Relaxed structures from a DFT study of interstitial Ti at the perfect 60° dislocation in Si (Fd-3m)

They can include metastable forms and reference structures, such as a clean host or a free molecule. Learned potentials proposed many of the starting structures, and made any amorphous part.

The defect in the dipole's cell (Si576Ti, charge +2, net moment 2 μB), relaxed in r2SCAN:
577
Lattice="18.2425 -18.9558 -1.0481 21.6862 18.9558 0.6063 0 0 15.3992" pbc="T T T"
Si 23.82 -0.399 -0.187
Si 25.966 0.443 -0.186
Si 17.623 -2.759 -0.063
Si 19.826 -16.199 0.008
Si 22.111 -15.402 0.021
Si 20.044 -6.721 0.048
Si 22.257 -5.926 0.048
Si 15.473 -3.595 0.005
Si 22.088 -3.562 -0.036
Si 24.296 -2.735 0
Si 15.501 -15.418 0.064
Si 15.643 -13.069 0.134
Si 22.274 -13.034 0.07
Si 24.547 -12.274 0.11
Si 17.849 -12.244 0.087
Si 17.891 -9.886 0.105
Si 24.589 -9.88 0.107
Si 20.102 -9.084 0.08
Si 13.498 -6.829 0.144
Si 26.828 -6.664 0.124
Si 15.641 -5.948 0.085
Si 29.021 -3.365 0.138
Si 11.298 -3.177 0.141
Si 13.541 -9.146 0.174
Si 26.844 -9.087 0.166
Si 29.085 -5.796 0.18
Si 11.341 -9.873 0.342
Si 10.892 -0.929 0.329
Si 31.636 -2.614 0.392
Si 9.128 -6.141 0.48
Si 38.803 -0.424 0.513
Si 32.285 -0.298 0.461
Si 34.551 0.429 0.508
Si 6.913 -6.783 0.602
Si 9.143 -3.855 0.587
Si 34.969 2.758 0.732
Si 4.992 -2.746 0.755
Si 30.783 3.864 0.927
Si 33.028 6.778 0.882
Si 5.436 -0.411 0.967
Si 7.71 0.311 1.037
Si 1.152 0.413 0.973
Si 30.81 6.149 1.006
Si 8.401 2.62 1.132
Si 28.598 9.867 1.138
Si 29.056 0.909 1.187
Si 28.635 3.161 1.344
Si 10.842 3.288 1.34
Si 10.841 5.741 1.295
Si 26.442 6.807 1.327
Si 13.087 9.056 1.314
Si 26.401 9.129 1.3
Si 24.304 13.067 1.346
Si 17.676 5.912 1.43
Si 24.297 5.935 1.39
Si 13.093 6.63 1.358
Si 19.887 6.709 1.429
Si 19.838 9.072 1.398
Si 15.342 9.858 1.37
Si 22.048 9.877 1.373
Si 22.098 12.236 1.393
Si 15.394 12.255 1.369
Si 17.668 13.017 1.41
Si 24.46 15.418 1.417
Si 15.621 2.726 1.494
Si 22.307 2.749 1.538
Si 17.829 3.547 1.513
Si 24.458 3.581 1.471
Si 17.843 15.384 1.467
Si 20.127 16.189 1.475
Si 13.974 -0.455 1.673
Si 20.537 -0.412 1.723
Si 16.113 0.389 1.661
Si 22.715 0.408 1.733
Si 27.183 -0.299 1.758
Si 18.763 -15.396 1.945
Si 18.749 -3.568 1.878
Si 25.526 -3.508 1.949
Si 14.374 -2.805 1.924
Si 20.933 -2.759 1.87
Si 16.527 -16.233 1.97
Si 18.931 -13.036 2.001
Si 21.17 -12.238 1.996
Si 21.217 -9.87 2.005
Si 16.797 -9.095 2.035
Si 23.455 -9.084 2.022
Si 16.736 -6.742 2.01
Si 23.413 -6.704 1.985
Si 18.92 -5.927 1.966
Si 25.647 -5.89 2.025
Si 12.362 -3.905 2.046
Si 27.764 -2.614 2.005
Si 14.581 -12.256 2.067
Si 14.612 -9.92 2.095
Si 27.971 -9.927 2.111
Si 30.223 -6.629 2.14
Si 12.435 -6.186 2.121
Si 32.513 -5.896 2.24
Si 10.237 -9.158 2.305
Si 32.665 -3.512 2.33
Si 35.005 -2.756 2.349
Si 31.185 0.718 2.273
Si 10.229 -6.858 2.366
Si 35.508 -0.425 2.442
Si 5.866 -5.963 2.55
Si 8.126 -2.949 2.546
Si 37.779 0.387 2.453
Si 5.94 -3.637 2.648
Si 33.966 3.624 2.673
Si 10.846 -0.895 2.775
Si 31.764 2.943 2.772
Si 34.061 5.954 2.777
Si 2.193 -0.399 2.898
Si 4.48 0.405 2.936
Si 8.568 -0.668 2.958
Si 4.955 2.742 2.994
Si 29.713 6.838 2.981
Si 29.697 9.139 3.038
Si 7.3 3.464 3.059
Si 7.419 5.855 3.092
Si 27.55 6.051 3.239
Si 9.708 6.595 3.196
Si 11.96 9.893 3.22
Si 25.311 9.931 3.22
Si 12.149 2.625 3.321
Si 14.286 5.876 3.304
Si 16.52 6.691 3.342
Si 23.191 6.727 3.314
Si 16.483 9.072 3.306
Si 23.138 9.081 3.291
Si 18.722 9.858 3.323
Si 18.776 12.226 3.334
Si 25.347 12.258 3.255
Si 21.016 13.028 3.328
Si 25.554 2.796 3.415
Si 14.395 3.494 3.383
Si 21.174 3.559 3.445
Si 27.639 3.726 3.373
Si 21.007 5.917 3.36
Si 21.195 15.388 3.39
Si 23.438 16.22 3.37
Si 12.69 0.307 3.501
Si 18.991 2.749 3.459
Si 17.22 -0.422 3.627
Si 19.384 0.402 3.62
Si 23.92 -0.392 3.68
Si 26.086 0.488 3.684
Si 15.484 -3.6 3.85
Si 22.099 -3.557 3.814
Si 17.632 -2.765 3.794
Si 24.313 -2.74 3.841
Si 19.825 -16.196 3.859
Si 15.472 -15.427 3.902
Si 22.107 -15.395 3.87
Si 22.272 -13.029 3.919
Si 17.843 -12.249 3.935
Si 20.1 -9.085 3.928
Si 20.046 -6.72 3.895
Si 15.64 -5.954 3.94
Si 22.258 -5.923 3.896
Si 11.22 -2.995 3.855
Si 15.633 -13.073 3.972
Si 24.545 -12.268 3.957
Si 17.888 -9.889 3.953
Si 24.59 -9.876 3.955
Si 26.846 -9.08 4.015
Si 13.512 -6.869 4.048
Si 26.834 -6.656 3.971
Si 29.084 -5.769 4.032
Si 29.074 -3.322 3.982
Si 13.545 -9.179 4.053
Si 11.339 -9.899 4.197
Si 31.492 -2.631 4.199
Si 32.075 -0.303 4.211
Si 9.137 -6.093 4.318
Si 34.412 0.416 4.329
Si 6.923 -6.753 4.445
Si 9.136 -3.795 4.412
Si 38.809 -0.43 4.367
Si 5.017 -2.748 4.621
Si 34.931 2.74 4.563
Si 33.017 6.749 4.737
Si 1.137 0.419 4.816
Si 30.801 3.789 4.774
Si 5.536 -0.423 4.858
Si 30.804 6.088 4.862
Si 7.88 0.29 4.975
Si 8.433 2.626 4.993
Si 28.599 9.895 4.985
Si 10.847 5.746 5.149
Si 26.424 6.86 5.128
Si 26.395 9.17 5.125
Si 10.857 3.297 5.199
Si 24.296 5.945 5.236
Si 13.097 6.633 5.209
Si 13.088 9.058 5.165
Si 19.838 9.072 5.25
Si 15.343 9.857 5.222
Si 22.05 9.877 5.224
Si 15.395 12.25 5.224
Si 22.1 12.237 5.245
Si 24.31 13.061 5.207
Si 15.611 2.726 5.341
Si 28.716 2.984 5.319
Si 24.444 3.59 5.325
Si 17.673 5.91 5.281
Si 19.886 6.707 5.281
Si 17.667 13.014 5.26
Si 17.843 15.38 5.318
Si 24.476 15.416 5.28
Si 20.123 16.186 5.322
Si 22.298 2.754 5.383
Si 17.825 3.542 5.363
Si 13.843 -0.501 5.495
Si 16.01 0.378 5.495
Si 22.71 0.412 5.547
Si 20.547 -0.413 5.554
Si 18.755 -3.571 5.732
Si 20.937 -2.76 5.717
Si 27.242 -0.321 5.674
Si 16.511 -16.231 5.811
Si 18.754 -15.401 5.793
Si 21.166 -12.241 5.847
Si 23.411 -6.708 5.835
Si 18.928 -5.929 5.816
Si 12.29 -3.736 5.809
Si 25.531 -3.513 5.795
Si 14.377 -2.808 5.761
Si 18.926 -13.041 5.851
Si 14.596 -12.272 5.921
Si 21.215 -9.873 5.855
Si 16.801 -9.094 5.886
Si 23.453 -9.087 5.872
Si 16.744 -6.74 5.861
Si 12.387 -6.061 5.937
Si 25.645 -5.894 5.874
Si 27.776 -2.64 5.857
Si 14.629 -9.946 5.954
Si 27.973 -9.92 5.959
Si 30.227 -6.618 5.983
Si 10.241 -9.141 6.144
Si 32.514 -5.873 6.086
Si 32.643 -3.483 6.12
Si 10.221 -6.839 6.205
Si 34.988 -2.753 6.188
Si 35.469 -0.418 6.248
Si 31.368 0.66 6.218
Si 37.755 0.388 6.285
Si 5.882 -5.957 6.407
Si 8.187 -2.949 6.42
Si 29.089 0.881 6.392
Si 5.984 -3.628 6.513
Si 34.002 3.629 6.531
Si 31.817 2.939 6.634
Si 34.076 5.955 6.629
Si 2.168 -0.395 6.729
Si 4.438 0.417 6.746
Si 4.952 2.748 6.835
Si 29.709 6.851 6.813
Si 8.77 -0.725 6.915
Si 7.3 3.479 6.899
Si 7.418 5.865 6.937
Si 29.703 9.151 6.876
Si 9.708 6.603 7.045
Si 27.571 3.896 7.125
Si 27.503 6.178 7.054
Si 23.142 9.086 7.143
Si 11.961 9.903 7.069
Si 25.327 9.91 7.084
Si 25.363 12.247 7.114
Si 12.152 2.594 7.179
Si 25.558 2.798 7.249
Si 14.392 3.484 7.236
Si 14.282 5.869 7.156
Si 21.013 5.917 7.211
Si 16.516 6.686 7.193
Si 23.197 6.733 7.165
Si 16.481 9.066 7.156
Si 18.718 9.856 7.173
Si 18.772 12.224 7.184
Si 21.011 13.026 7.178
Si 21.186 15.386 7.237
Si 23.422 16.223 7.212
Si 18.993 2.749 7.309
Si 21.177 3.557 7.297
Si 17.218 -0.418 7.443
Si 12.753 0.28 7.424
Si 23.816 -0.401 7.513
Si 19.394 0.402 7.45
Si 25.952 0.448 7.496
Si 17.623 -2.759 7.636
Si 19.824 -16.2 7.708
Si 22.109 -15.402 7.721
Si 20.045 -6.723 7.748
Si 22.256 -5.926 7.745
Si 15.473 -3.596 7.704
Si 22.097 -3.562 7.663
Si 24.305 -2.738 7.68
Si 15.487 -15.428 7.763
Si 15.639 -13.078 7.831
Si 22.274 -13.034 7.769
Si 24.548 -12.272 7.81
Si 17.844 -12.248 7.786
Si 17.889 -9.889 7.804
Si 24.591 -9.878 7.806
Si 20.1 -9.086 7.779
Si 13.498 -6.83 7.843
Si 26.837 -6.653 7.818
Si 15.64 -5.948 7.784
Si 29.084 -3.31 7.839
Si 11.298 -3.176 7.841
Si 13.541 -9.147 7.872
Si 26.848 -9.079 7.865
Si 29.089 -5.762 7.882
Si 11.341 -9.876 8.04
Si 31.522 -2.625 8.032
Si 10.893 -0.928 8.029
Si 32.234 -0.325 8.132
Si 9.128 -6.14 8.18
Si 38.793 -0.424 8.213
Si 34.505 0.404 8.211
Si 6.914 -6.783 8.303
Si 9.143 -3.855 8.287
Si 34.955 2.737 8.421
Si 4.992 -2.746 8.455
Si 30.796 3.844 8.591
Si 33.027 6.774 8.576
Si 5.436 -0.411 8.666
Si 7.71 0.311 8.736
Si 1.145 0.413 8.674
Si 30.814 6.13 8.698
Si 29.037 0.918 8.834
Si 8.401 2.62 8.831
Si 28.598 9.867 8.838
Si 28.64 3.166 9.026
Si 10.842 3.289 9.04
Si 10.841 5.742 8.994
Si 26.438 6.817 9.032
Si 13.086 9.058 9.012
Si 26.399 9.136 9.006
Si 24.303 13.066 9.047
Si 17.676 5.913 9.13
Si 24.294 5.942 9.09
Si 13.093 6.632 9.058
Si 19.887 6.709 9.128
Si 19.837 9.073 9.098
Si 15.342 9.857 9.071
Si 22.048 9.877 9.073
Si 22.097 12.237 9.092
Si 15.393 12.252 9.064
Si 17.666 13.019 9.111
Si 24.46 15.418 9.117
Si 15.621 2.726 9.193
Si 22.306 2.751 9.237
Si 17.828 3.548 9.212
Si 24.454 3.59 9.165
Si 17.837 15.387 9.156
Si 20.122 16.189 9.174
Si 13.974 -0.455 9.372
Si 20.534 -0.411 9.424
Si 27.177 -0.285 9.443
Si 16.113 0.389 9.36
Si 22.71 0.41 9.427
Si 18.761 -15.397 9.644
Si 18.748 -3.568 9.577
Si 25.528 -3.504 9.637
Si 14.374 -2.805 9.623
Si 20.932 -2.758 9.562
Si 16.523 -16.233 9.668
Si 18.93 -13.037 9.7
Si 21.169 -12.238 9.695
Si 21.217 -9.87 9.704
Si 16.796 -9.096 9.734
Si 23.455 -9.083 9.72
Si 16.735 -6.743 9.709
Si 23.414 -6.703 9.682
Si 18.92 -5.928 9.664
Si 25.648 -5.888 9.717
Si 12.362 -3.905 9.745
Si 27.762 -2.597 9.69
Si 14.58 -12.258 9.764
Si 14.611 -9.922 9.793
Si 27.971 -9.925 9.808
Si 30.223 -6.626 9.829
Si 12.435 -6.187 9.82
Si 32.515 -5.901 9.94
Si 32.667 -3.517 9.923
Si 31.161 0.715 9.942
Si 10.237 -9.16 10.002
Si 35.004 -2.755 10.046
Si 10.229 -6.86 10.065
Si 35.494 -0.423 10.136
Si 5.865 -5.963 10.25
Si 8.125 -2.949 10.246
Si 37.77 0.387 10.158
Si 5.939 -3.637 10.348
Si 33.964 3.619 10.361
Si 10.846 -0.896 10.474
Si 31.764 2.932 10.451
Si 34.059 5.949 10.471
Si 2.194 -0.398 10.595
Si 4.481 0.406 10.634
Si 8.568 -0.668 10.657
Si 4.955 2.743 10.693
Si 29.717 6.828 10.671
Si 29.699 9.132 10.735
Si 7.301 3.464 10.758
Si 7.42 5.855 10.791
Si 27.552 6.049 10.94
Si 9.708 6.596 10.896
Si 11.96 9.895 10.919
Si 25.309 9.933 10.924
Si 12.149 2.625 11.02
Si 14.286 5.876 11.003
Si 16.519 6.691 11.043
Si 23.189 6.729 11.015
Si 16.483 9.072 11.006
Si 23.137 9.083 10.992
Si 18.721 9.858 11.023
Si 18.775 12.226 11.032
Si 25.346 12.26 10.958
Si 21.016 13.028 11.028
Si 25.55 2.809 11.108
Si 14.395 3.493 11.082
Si 21.172 3.559 11.143
Si 27.644 3.72 11.055
Si 21.005 5.918 11.06
Si 21.194 15.388 11.086
Si 23.437 16.22 11.07
Si 12.69 0.307 11.201
Si 18.99 2.749 11.159
Si 17.218 -0.422 11.328
Si 19.382 0.402 11.32
Si 23.916 -0.385 11.378
Si 26.082 0.502 11.363
Si 15.483 -3.601 11.549
Si 22.089 -3.557 11.51
Si 17.63 -2.765 11.492
Si 24.302 -2.734 11.519
Si 19.827 -16.195 11.557
Si 15.475 -15.423 11.602
Si 22.108 -15.394 11.569
Si 22.273 -13.028 11.618
Si 17.844 -12.248 11.634
Si 20.101 -9.084 11.627
Si 20.045 -6.72 11.594
Si 15.639 -5.955 11.639
Si 22.258 -5.923 11.592
Si 11.22 -2.996 11.554
Si 15.633 -13.069 11.67
Si 24.546 -12.268 11.656
Si 17.888 -9.888 11.652
Si 24.59 -9.876 11.653
Si 26.846 -9.083 11.713
Si 13.51 -6.871 11.747
Si 26.829 -6.658 11.664
Si 29.084 -5.785 11.734
Si 29.038 -3.342 11.666
Si 13.543 -9.182 11.751
Si 31.567 -2.67 11.837
Si 11.335 -9.903 11.895
Si 32.071 -0.276 11.883
Si 9.137 -6.095 12.017
Si 34.424 0.427 12.043
Si 6.923 -6.756 12.144
Si 9.136 -3.796 12.111
Si 38.815 -0.43 12.061
Si 5.017 -2.748 12.321
Si 34.929 2.753 12.259
Si 33.016 6.743 12.432
Si 1.141 0.42 12.514
Si 30.804 3.776 12.453
Si 5.537 -0.423 12.557
Si 30.801 6.082 12.56
Si 7.881 0.29 12.674
Si 8.434 2.626 12.692
Si 28.6 9.891 12.682
Si 10.847 5.746 12.848
Si 26.426 6.854 12.828
Si 26.396 9.166 12.826
Si 10.857 3.296 12.899
Si 24.295 5.945 12.936
Si 13.097 6.632 12.908
Si 13.089 9.056 12.862
Si 19.837 9.071 12.949
Si 15.343 9.857 12.924
Si 22.049 9.877 12.925
Si 22.099 12.237 12.945
Si 15.396 12.251 12.922
Si 24.309 13.062 12.908
Si 15.61 2.725 13.04
Si 28.725 2.965 13.003
Si 24.443 3.59 13.024
Si 17.673 5.909 12.982
Si 19.885 6.706 12.982
Si 17.669 13.013 12.962
Si 17.846 15.378 13.009
Si 24.476 15.417 12.98
Si 20.126 16.186 13.021
Si 22.297 2.756 13.082
Si 17.825 3.541 13.063
Si 13.841 -0.502 13.195
Si 16.008 0.377 13.196
Si 22.71 0.413 13.248
Si 20.546 -0.412 13.255
Si 18.752 -3.571 13.431
Si 20.935 -2.758 13.416
Si 27.234 -0.31 13.359
Si 16.519 -16.224 13.51
Si 18.76 -15.397 13.492
Si 21.169 -12.239 13.546
Si 23.407 -6.704 13.533
Si 18.928 -5.928 13.515
Si 12.289 -3.737 13.508
Si 25.467 -3.521 13.491
Si 14.376 -2.809 13.461
Si 27.719 -2.654 13.539
Si 18.929 -13.037 13.55
Si 14.6 -12.268 13.621
Si 21.215 -9.87 13.554
Si 16.802 -9.092 13.585
Si 23.456 -9.086 13.571
Si 16.744 -6.739 13.56
Si 12.386 -6.062 13.636
Si 25.649 -5.901 13.573
Si 14.629 -9.943 13.654
Si 27.972 -9.921 13.659
Si 30.227 -6.627 13.681
Si 10.24 -9.144 13.843
Si 32.511 -5.879 13.787
Si 32.692 -3.485 13.822
Ti 30.293 -1.675 13.789
Si 10.22 -6.841 13.904
Si 35.023 -2.741 13.891
Si 35.495 -0.409 13.948
Si 31.421 0.738 13.918
Si 37.777 0.394 13.983
Si 5.883 -5.958 14.105
Si 8.187 -2.949 14.119
Si 5.984 -3.628 14.212
Si 29.096 0.875 14.156
Si 34.018 3.64 14.235
Si 34.075 5.967 14.331
Si 2.172 -0.394 14.427
Si 4.441 0.417 14.445
Si 31.814 3.016 14.358
Si 4.953 2.748 14.534
Si 29.709 6.847 14.512
Si 8.77 -0.725 14.615
Si 7.3 3.479 14.599
Si 7.418 5.865 14.636
Si 29.701 9.149 14.574
Si 27.509 6.158 14.747
Si 9.708 6.601 14.744
Si 27.581 3.867 14.824
Si 23.143 9.084 14.842
Si 11.963 9.894 14.767
Si 25.327 9.909 14.783
Si 25.364 12.247 14.813
Si 12.151 2.593 14.879
Si 25.557 2.792 14.946
Si 14.392 3.483 14.936
Si 14.282 5.868 14.856
Si 21.013 5.916 14.911
Si 16.516 6.685 14.893
Si 23.198 6.731 14.866
Si 16.481 9.066 14.856
Si 18.719 9.855 14.873
Si 18.774 12.222 14.884
Si 21.012 13.025 14.878
Si 21.187 15.385 14.936
Si 23.422 16.224 14.912
Si 18.993 2.748 15.009
Si 21.177 3.556 14.998
Si 17.217 -0.418 15.143
Si 12.752 0.28 15.124
Si 19.394 0.401 15.151
